Simulation summary

Task: estimate the PET-OMat-S (machine-learned potential) result for Co4HfVSi4 (space group Cmmm).
Answer: volume per atom 12.9 Å³/atom

Q: What does PBE+U give for Co2NiZn7O10 (space group P3m1)?
A: The volume per atom is 12.4 Å³/atom.